* monoclinic C8H6Se2 (P2_1/c), at 2 GPa: MGGAC (remark: doubtful) m_e* 2.02 m0
* hexagonal tungsten molybdenum selenide (W2MoSe6) (P-6m2), +1.5% isotropic strain within the (0001) plane: rev-vdW-DF2 (remark: doubtful) m_e* 0.77 m0
* tetragonal lanthanum bismuth aluminum oxide (LaBiAl2O6) (P4/mmm): DFT (r2SCAN) m_e* 0.44 m0
* InGaAl5Sb7 (R3m): DFT (LDA) (remark: doubtful: the gap is so narrow that the bands may be inverted) m_e* 0.05 m0
* monoclinic Al5N3As2 (C2): TASK (remark: doubtful) m_e* 0.29 m0
* rhombohedral cesium rubidium silver arsenide (CsRb2Ag3As2) (R-3m), biaxially strained by -4.5% in the (0001) plane, cell otherwise fixed: DFT (r2SCAN) m_e* 0.25 m0
* triclinic C28F14S2 (P-1): r2SCAN+D3(BJ) (remark: doubtful) m_e* 5.28 m0
* triclinic Mg3Zn3S5Se (P1): DFT (r2SCAN) m_e* 0.23 m0